Within r²SCAN+rVV10, a 5-layer stack of BN in Ab Bc Cb Ba Ab stacking (stacking written from the bottom layer up, anion sites capitalized) (remark: not checked against measurements) is found to have an average electrostatic potential at the atoms of layer 5 relative to those of layer 4 (layers numbered from the bottom) of -22.4 mV and an areal density of electrons transferred upward from layer 4 to layer 5 of 0.17 ×10¹² cm⁻².